Computed values

r²SCAN run on (001) silicon with a SiO2 overlayer, Si dangling bond (backed by three Si, a model of the Pb1 centre) with added NH2 near the interface, 0.7 Å from interface 2 on the Si side (remark: one site in one model; this method missed its lab check) finished: N–H bond length in charge state 0 = 1.010 Å, harmonic N–H stretching wavenumber in charge state 0 = 3575 cm⁻¹, anharmonic ν(N-H), q = 0 = 3429 cm⁻¹, harmonic vibrational frequency of the N-D stretch, charge 0 = 2612 cm⁻¹, anharmonic N-D stretch wavenumber at charge state 0 = 2533 cm⁻¹